{"compound": "Y2CuZn7", "space_group": "P-4m2", "method": "r²SCAN", "spectral width of the indefinite-permittivity range [eV]": 0.00, "mean imaginary dielectric constant ε₂ due to interband transitions at wavelengths of 800 to 2500 nm": 33}
{"compound": "hexagonal HfNiAs", "space_group": "P-6m2", "method": "r²SCAN", "spectral width of the indefinite-permittivity range [eV]": 0.00, "mean imaginary dielectric constant ε₂ due to interband transitions at wavelengths of 800 to 2500 nm": 12}
{"compound": "trigonal Sc3Au4Zn2In2", "space_group": "P-3m1", "method": "r²SCAN", "spectral width of the indefinite-permittivity range [eV]": 0.00, "mean imaginary dielectric constant ε₂ due to interband transitions at wavelengths of 800 to 2500 nm": 41}
{"compound": "rhombohedral BaPd12B6", "space_group": "R-3m", "method": "r²SCAN", "spectral width of the indefinite-permittivity range [eV]": 0.00, "mean imaginary dielectric constant ε₂ due to interband transitions at wavelengths of 800 to 2500 nm": 37}
{"compound": "orthorhombic Mg2Zn2In", "space_group": "Cmmm", "method": "r²SCAN", "spectral width of the indefinite-permittivity range [eV]": 0.00, "mean imaginary dielectric constant ε₂ due to interband transitions at wavelengths of 800 to 2500 nm": 40}
{"compound": "rhombohedral Sc4Pd3Sn", "space_group": "R-3m", "method": "r²SCAN", "spectral width of the indefinite-permittivity range [eV]": 0.00, "mean imaginary dielectric constant ε₂ due to interband transitions at wavelengths of 800 to 2500 nm": 28}
{"compound": "hexagonal LaCu3Zn2", "space_group": "P6/mmm", "method": "r²SCAN", "spectral width of the indefinite-permittivity range [eV]": 0.00, "mean imaginary dielectric constant ε₂ due to interband transitions at wavelengths of 800 to 2500 nm": 45}
{"compound": "trigonal Sc3ZrC2Te2", "space_group": "P3m1", "method": "r²SCAN", "spectral width of the indefinite-permittivity range [eV]": 0.25, "mean imaginary dielectric constant ε₂ due to interband transitions at wavelengths of 800 to 2500 nm": 8.3}
{"compound": "tetragonal CaAg4Al4", "space_group": "I4/m", "method": "r²SCAN", "spectral width of the indefinite-permittivity range [eV]": 0.00, "mean imaginary dielectric constant ε₂ due to interband transitions at wavelengths of 800 to 2500 nm": 31}
{"compound": "tetragonal BaCuTe2Se4", "space_group": "I-42m", "method": "r²SCAN+rVV10", "spectral width of the indefinite-permittivity range [eV]": 0.21, "mean imaginary dielectric constant ε₂ due to interband transitions at wavelengths of 800 to 2500 nm": 19}
{"compound": "tetragonal Mg5Pd2AuIn2", "space_group": "P4/mbm", "method": "r²SCAN", "spectral width of the indefinite-permittivity range [eV]": 0.00, "mean imaginary dielectric constant ε₂ due to interband transitions at wavelengths of 800 to 2500 nm": 58}
{"compound": "rhombohedral SrSc(BO3)2", "space_group": "R-3", "method": "r²SCAN", "spectral width of the indefinite-permittivity range [eV]": 0.00, "mean imaginary dielectric constant ε₂ due to interband transitions at wavelengths of 800 to 2500 nm": 2.9}